DFT results

When gaseous Pd(allyl)2 (name: bis(allyl)palladium) is calculated with ωB97M-V//ωB97X-D3(BJ) (remark: not checked against measurements), the vertical ionization energy is 7.70 eV and the adiabatic ionization energy is 7.35 eV.
We ran CCSD(T)//ωB97X-D3(BJ) on gaseous AlH2Me (name: dihydrido(methyl)aluminium) and found that its vertical ionization energy is 10.62 eV and its adiabatic ionization energy is 9.58 eV.
We ran PBE0-D3(BJ)//ωB97X-D3(BJ) on gaseous C6H5I (name: iodobenzene) and found that its vertical ionization energy is 8.57 eV and its adiabatic ionization energy is 8.49 eV.
We ran PBE0-D3(BJ)//ωB97X-D3(BJ) on gaseous SeCl(OiPr) (name: chloro(isopropoxo)selenium) (remark: not checked against measurements) and found that its vertical ionization energy is 8.66 eV, its vertical electron affinity is 0.16 eV, its adiabatic electron affinity is 1.71 eV and its anion vertical detachment energy is 3.31 eV.
We ran CCSD(T)//ωB97X-D3(BJ) on gaseous YF (name: yttrium monofluoride) (remark: not checked against measurements) and found that its vertical ionization energy is 6.73 eV and its vertical electron affinity is 0.28 eV.
When gaseous SnMe4 (name: tetramethyltin) is calculated with CCSD(T)//ωB97X-D3(BJ) (remark: not checked against measurements), the vertical ionization energy is 9.71 eV and the adiabatic ionization energy is 8.70 eV.
When gaseous ZrMeCl2 (name: dichloro(methyl)zirconium) is calculated with CCSD(T)//ωB97X-D3(BJ) (remark: not checked against measurements), the vertical ionization energy is 7.67 eV, the adiabatic ionization energy is 7.34 eV and the vertical electron affinity is 1.11 eV.
We ran ωB97M-V//ωB97X-D3(BJ) on gaseous GeI3 (name: triiodogermyl radical) (remark: not checked against measurements) and found that its vertical ionization energy is 8.32 eV, its adiabatic ionization energy is 7.65 eV and its adiabatic electron affinity is 3.81 eV.
When gaseous Fe(C2Me2)(CO)3 (name: (2-butyne)tricarbonyliron) is calculated with B2GP-PLYP-D3(BJ)//ωB97X-D3(BJ) (remark: not checked against measurements; the double hybrid and the other functionals disagree), the vertical ionization energy is 8.94 eV.
We ran r2SCAN-D4//ωB97X-D3(BJ) on gaseous Rh(hfac)(C2H4)2 (name: bis(ethylene)(hexafluoroacetylacetonato)rhodium) (remark: not checked against measurements) and found that its vertical ionization energy is 7.97 eV, its adiabatic ionization energy is 7.82 eV, its vertical electron affinity is 1.21 eV, its adiabatic electron affinity is 1.72 eV and its anion vertical detachment energy is 1.94 eV.
When gaseous Zn(NHMe)2 (name: bis(methylamido)zinc) is calculated with B2GP-PLYP-D3(BJ)//ωB97X-D3(BJ) (remark: not checked against measurements), the vertical ionization energy is 8.18 eV and the adiabatic ionization energy is 7.90 eV.
When gaseous AlBr3(CO) (name: tribromo(carbonyl)aluminium) is calculated with ωB97M-V//ωB97X-D3(BJ) (remark: not checked against measurements), the vertical ionization energy is 10.52 eV, the adiabatic ionization energy is 9.98 eV, the vertical electron affinity is 0.49 eV, the adiabatic electron affinity is 1.67 eV and the anion vertical detachment energy is 2.81 eV.
We ran r2SCAN-D4//ωB97X-D3(BJ) on gaseous VF4 (name: vanadium tetrafluoride) (remark: not checked against measurements; a structure keeps a stray imaginary mode) and found that its vertical ionization energy is 10.22 eV, its adiabatic ionization energy is 9.92 eV, its vertical electron affinity is 1.66 eV and its adiabatic electron affinity is 2.52 eV.
When gaseous AsBr3 (name: arsenic tribromide) is calculated with r2SCAN-D4//ωB97X-D3(BJ) (remark: this method's mean absolute error is over its lab check's limit), the vertical ionization energy is 9.83 eV.
When gaseous SiH(NMe2) (name: (dimethylamido)hydridosilicon) is calculated with CCSD(T)//ωB97X-D3(BJ) (remark: not checked against measurements), the vertical ionization energy is 8.44 eV and the adiabatic ionization energy is 8.08 eV.
When gaseous NbFCl2 (name: dichlorofluoroniobium) is calculated with CCSD(T)//ωB97X-D3(BJ) (remark: not checked against measurements), the vertical ionization energy is 8.38 eV, the adiabatic ionization energy is 8.18 eV, the vertical electron affinity is 1.29 eV, the adiabatic electron affinity is 1.71 eV and the anion vertical detachment energy is 2.12 eV.